Computed values

Formula, Space group, System, Functional, Remark, Result
tetragonal Co2Al3, "I4/mmm, No. 139", -, HISS, -, density of states within about 0.2 eV of the Fermi level 0.195 states/eV per atom; spin polarisation near the Fermi level 27.28 %; largest spin moment on one atom 1.059 μB
ZrTiSe3Te, P3m1, "neutral Te vacancy, 54-atom cell", HSE06+D3(BJ), -, density of states within about 0.4 eV of the Fermi level 0.263 states/eV per atom
monoclinic AuCoS2, "P2/c, No. 13", -, DFT (PBEsol), -, shear modulus (Hill average) 46.40 GPa; Young's modulus (Hill average) 124.1 GPa; Poisson's ratio (Hill average) 0.338; longitudinal speed of sound in a polycrystal 4.777 km/s; transverse speed of sound in a polycrystal 2.364 km/s; elastic Debye temperature 313.5 K
Pt3Te2, R32, "(10-10) surface, 7.8 Å film", DFT (PBEsol), -, work function 4.71 eV
In5Al2Sb7, P1, "neutral Sb-on-In antisite (site 2 of 3), 42-atom cell, from the pure elements", DFT (r2SCAN), doubtful, formation energy 1.68 eV
trigonal YScCu2O4 (11-20), "P-3m1, No. 164", 8.4 Å film, HISS, -, ionization potential 5.14 eV
orthorhombic Ca2TaPt3Ge4, "C222, No. 21", "antimony at the germanium position (site 3 of 3), 1 in 12", hybrid DFT (HSE06), -, substitution energy 0.10 eV
monoclinic KFeAgF6, "C2, No. 5", "neutral vacant fluorine site (site 3 of 3), 27-atom cell", hybrid DFT (HSE06), "doubtful: the cells may be in different spin or electronic states, so their differences needn't come from the stated change", computed widest gap near the Fermi level 1.822 eV; computed gap between filled and empty levels 1.822 eV; net spin moment of the cell 15 μB
tetragonal La8Rh5Ag, "I-4, No. 82", "iridium at the rhodium position (site 2 of 2), 1 in 10", r2SCAN+SOC, doubtful: it includes the strain energy of another functional's geometry, substitution energy -0.05 eV
tetragonal Cs4KCuO2Se, "P4/mmm, No. 123", "bromine at the selenium position, 1 in 4", hybrid DFT (HSE06), doubtful, net spin moment of the cell 1 μB
gamma-MoC, P-6m2, "In substituting for Mo, 1 in 18", DFT (PBEsol), -, density of states within about 0.4 eV of the Fermi level 0.294 states/eV per atom
c-Zr3N4, I-43d, "Li substituting for Zr, 1 in 12", hybrid DFT (HSE06), -, computed gap between filled and empty levels 0.000 eV
orthorhombic AgInBi (001), "Immm, No. 71", 11.7 Å film, r2SCAN+D4, doubtful, density of states within about 0.2 eV of the Fermi level 0.556 states/eV per atom
trigonal CdZnTe2, "P3m1, No. 156", "mercury at the zinc position, 1 in 9", SevenNet-l3i5 (machine-learned potential), -, substitution energy 0.56 eV
MoIr2Rh, Cmcm, "Cu substituting for Rh, 1 in 8", DFT (r2SCAN), -, density of states within about 0.4 eV of the Fermi level 0.682 states/eV per atom
Zr3AlC2 MAX phase, -, "gold at the zirconium position (6-fold site), 1 in 24", DFT (PBEsol), -, density of states within about 0.4 eV of the Fermi level 0.372 states/eV per atom
tetragonal RuRh2, "I4/mmm, No. 139", -, MS-PBEl, -, computed band gap 0.00 eV
rock-salt SrS, Fm-3m, "neutral Sr interstitial, 32-atom cell, S-rich", MACE-MPA-0 (machine-learned potential), -, formation energy 8.12 eV
tetragonal LaRh2Si2 (100), "I4/mmm, No. 139", 6.1 Å film, WC, doubtful: it includes the strain energy of another functional's geometry, surface energy 1.88 J/m2
triclinic W3Co2Rh, "P-1, No. 2", -, DFT (r2SCAN), -, density 15.87 g/cm³; mean distance to the nearest neighbour 2.586 Å; lattice constant a 5.103 Å; lattice constant b 5.379 Å; lattice constant c 6.853 Å; mean distance from Co to its 12 nearest neighbours 2.659 Å
tetragonal lead ferrotantalate (100), "I4/m, No. 87", 11.2 Å film, rMS-RPBEl, not the ground state, electron affinity 4.19 eV
RuCu2Al3, P4/mmm, "neutral C interstitial, 24-atom cell, from the pure elements", optB88-vdW, doubtful: it includes the strain energy of another functional's geometry, formation energy 2.85 eV
rhombohedral Li7TaO6, "R3, No. 146", "indium at the lithium position (site 1 of 3), 1 in 14", hybrid DFT (HSE06), -, computed gap between filled and empty levels 2.953 eV
monoclinic Ga4TeSeS2, "Pm, No. 6", "two-dimensional crystal, 2 layers", rVV10, doubtful, electron affinity 4.23 eV